r²SCAN gives tetragonal Ti2TaCo3 [P4/mmm] a calculated bandgap energy of 0.00 eV.

HSE06+D3(BJ) gives InGaSeTe [P3m1] a calculated maximum gap around the Fermi energy of 0.594 eV and a calculated electronic gap between occupied and empty levels of 0.594 eV.

rVV10 predicts that the (11-20) surface of Ni2AuInSb [P3m1] (8.5 Å film) has a calculated bandgap energy of 0.00 eV.

r²SCAN predicts that the (110) face of cubic CrFeSi [F-43m] (9.4 Å thick film) has a calculated bandgap energy of 0.00 eV.

MACE-MPA-0 (machine-learned potential) gives tetragonal Cs2Rb2Cd4Sb3As [I4mm] a G_Hill of 9.23 GPa, a Young's modulus (Voigt–Reuss–Hill average) of 23.53 GPa, a maximum phonon frequency at Γ (simulation cell) of 132.7 cm⁻¹, an enthalpy of mixing ΔH_mix from the P4mm end members CsRbCd2Sb2 and CsRbCd2As2 of 6.612 meV per atom, a Hill-averaged Poisson ratio of 0.274 and a v_L (polycrystal) of 2.421 km s⁻¹.

GGA-PBEsol gives tetragonal BaVNiAs2 [I-4m2] a net spin moment of 0.20 Bohr magnetons per atom.

r²SCAN predicts that Zn substituting for Pd (Zn_Pd) (site 4 of 5) in tetragonal MnPd14Cu [P4/mmm] (sublattice concentration 1/28) (remark: doubtful) has a total spin magnetic moment of the cell of 14.32 Bohr magnetons.

BEEF-vdW gives cubic Co21B6Sn2 [Fm-3m] (remark: doubtful: it includes the strain energy of another functional's geometry) a formation energy per atom of -0.13 eV atom⁻¹.

HSE predicts that Ti substituting for Sc (Ti_Sc) in cubic ScTaCr4 [F-43m] (sublattice concentration 1/4) has a ΔE_sub of -0.91 eV.

GGA-PBEsol predicts that the (110) face of tetragonal La2AsTe [P4/mmm] (12.5 Å thick film) has a work function Φ of 3.03 eV.

In experiments on OsP4 (P21/c), the band gap is 0.4 eV (r, CdP4 type, powder, 300 to 500 K, thermal gap, twice the resistivity activation energy, resistivity vs temperature). HSE gives α-OsP4 [P21/c] a calculated maximum gap around the Fermi energy of 1.265 eV and a calculated electronic gap between occupied and empty levels of 1.265 eV.

r²SCAN predicts that neutral interstitial H (H_i) in rhombohedral MgZn6Se7 [R3m] (42-atom host supercell) (remark: doubtful: the moment doesn't fit the electron count, so bands are partly filled on this k-mesh) has a total spin magnetic moment of the cell of 0.726 Bohr magnetons and a maximum atom-resolved spin moment of 0.109 Bohr magnetons.

SOGGA11 predicts that Cd substituting for Al (site 2 of 3) in ScIn2Al3N6 [Cm] (1 in 9) (remark: doubtful: it includes the strain energy of another functional's geometry) has a ΔE_sub of 5.96 eV.

r²SCAN gives the (100) face of tetragonal MgNi2P2 [I4/mmm] (5.7 Å thick film) a ⟨d_NN⟩ of 2.292 Å, a separation of the film's two opposite outermost atomic planes of 4.083 Å and a minimum distance between any two atoms of 2.142 Å.

GGA-PBEsol predicts that Zn substituting for Sc (Zn_Sc) in rocksalt ScSe (sublattice concentration 1/16) has a mean density of states in a window of roughly ±0.4 eV centred on E_F of 0.562 states/eV per atom.

r²SCAN predicts that a neutral Sn vacancy (V_Sn) (site 2 of 3) in tetragonal La2Ag3CuSn4 [P-4m2] (30-atom host supercell) has a mean density of states in a window of roughly ±0.4 eV centred on E_F of 0.407 states/eV per atom.